zinc-blende Si₀.₅Ge₀.₅
functional: PBE
E_form: 0.04 eV atom⁻¹

rock-salt RbF (Fm-3m)
functional: GW (G0W0 from PBE)
computed Eg^dir: 8.798 eV
expt.: band gap 10.35 eV (NaCl structure)

ordered AlP₀.₅Sb₀.₅ (P3m1), -0.5% uniaxial strain along [11-20]
functional: r2SCAN
mean transverse normal strain: 0.115 %

cinnabar (HgS) (P3₂21)
functional: PBE+D3(BJ)
me*: 0.76 mₑ
expt.: HgS (zinc blende, F-43m): electron mass 0.05 m_e

Zr2TaNbN4 (Pmm2), -1% biaxial strain in the (001) plane
functional: PET-MAD-S 1.6 (machine-learned potential)
cell volume per atom: 11.1 Å³ per atom

GeN₄Si₂ (Cc), -1% biaxial strain in the (010) plane
functional: PET-OMAD-S (machine-learned potential)
energy relative to the unstrained structure: 3.222 meV atom⁻¹
half-trace of the in-plane stress tensor (compression negative): -5.054 GPa

cubic perovskite YAlO3 (Pm-3m)
functional: PBE
lattice constant a: 3.718 Å
ρ: 5.294 g/cm^3
mean nearest-neighbour distance: 2.013 Å
expt.: YAlO3 (Pnma): density 5.37 g/cm³ (298 K, Ce-activated)

BiGaRu₂ (P2₁)
functional: r2SCAN
lattice constant a: 5.103 Å
lattice constant b: 5.151 Å
length of lattice vector c: 5.109 Å
ρ: 11.89 g/cm^3
mean nearest-neighbour distance: 2.575 Å
interaxial angle β in the conventional cell: 91.29 degrees

anatase HfO₂ (I4₁/amd)
functional: r2SCAN
B0: 195 GPa
expt.: HfO2 (PbCl2 type, Pnma): bulk modulus 340 GPa

ordered BiTe₀.₅Se₀.₅ (P3m1)
functional: PBE+D3(BJ)
B0: 41 GPa

CO₂ (P6₂22), at 3 GPa
functional: HSE06
computed bandgap: 8.67 eV

GaSe (P6̄m2), +2.4% uniaxial strain along [11-20]
functional: PBE+D3(BJ)
length of lattice vector c: 15.74 Å
ρ: 4.997 g/cm^3
mean nearest-neighbour distance: 2.460 Å
shortest Se–neighbor distance in the first coordination shell: 2.475 Å
maximum first-shell Se–neighbour separation r_max: 2.492 Å
mean transverse normal strain: -0.602 %
expt.: unstrained GaSe (hexagonal, layered): density 5.03 g/cm³; unstrained GaSe (ε, P-6m2): a = 3.75, c = 15.9 Å

MoSiC2 (P3m1)
functional: LDA
cell volume per atom: 11.1 Å³ per atom

BiKO₃Zn₄ (P6̄m2)
functional: MACE-MPA-0 (machine-learned potential)
G_VRH: 20.14 GPa
VRH Young's modulus: 52.46 GPa
C11: 103.4 GPa
C12: 54.87 GPa
C13: 22.27 GPa
C33: 45.07 GPa

Os₂ReSi₂Y (Cmmm)
functional: PBE
cell volume per atom: 16.6 Å³ per atom

Al₂Co (Cmmm), at 5 GPa
functional: LDA
cell volume per atom: 11.9 Å³ per atom